monoclinic Fe$_{3}$PtP$_{8}$ (space group P2/m) by r2SCAN → electrons per atom (filled shells, Fe 3d) 7.0, band centre from the Fermi level (filled shells, Fe 3d) -2.16 eV, electrons per atom (filled shells, Pt 5d) 8.6, band centre from the Fermi level (filled shells, Pt 5d) -5.03 eV, electrons per atom (filled shells, P 3p) 3.4, band centre from the Fermi level (filled shells, P 3p) -4.42 eV
monoclinic potassium manganese uranium sulfide K₂Mn₂US₆ (space group C2/m, monoclinic) by r2SCAN → volume 24.8 Å³/atom
Sc4AlGeN2 (space group P-6m2) by r2SCAN → interband ε2 (0.5 eV) 28, interband ε2 (0.75 eV) 25, interband ε2 (1 eV) 28, interband ε2 (1.25 eV) 33, interband ε2 (1.5 eV) 17, interband ε2 (2 eV) 11
tetragonal MnNi$_{6}$Rh (space group P4/mmm) by r2SCAN → plasma frequency 5.80 eV, rms Fermi velocity 3.92 ×10⁵ m/s, resistivity times mean free path 8.06 ×10⁻¹⁶ Ω m², lowest plasma frequency 5.78 eV, highest plasma frequency 5.81 eV, resistivity times mean free path along best axis 7.52 ×10⁻¹⁶ Ω m²
orthorhombic BaY$_{4}$S$_{6}$ (space group Cmcm) by r2SCAN → colour CIELAB (L*) 41, colour CIELAB (a*) 5, colour CIELAB (b*) -8, colour CIELAB (C*) 10
monoclinic Ti$_{2}$Pd$_{3}$Au$_{2}$ (space group C2/m) by r2SCAN → absorption of a small sphere in water (400 to 700 nm) 10 μm²/μm³, absorption of a small sphere in water (700 to 1350 nm) 4.4 μm²/μm³
orthorhombic BaPd$_{2}$Sn (space group Pmmn) by r2SCAN → mean Bader basin volume (Ba) 28.9 Å³, mean Bader basin volume (Pd) 24.0 Å³, mean Bader basin volume (Sn) 26.9 Å³
trigonal PdCuGa (space group P3m1) by r2SCAN → elastic constant (C11) 255 GPa, elastic constant (C12) 135 GPa, elastic constant (C13) 95.7 GPa, elastic constant (C33) 222 GPa, elastic constant (C44) 42.7 GPa, elastic constant (C14) -26.7 GPa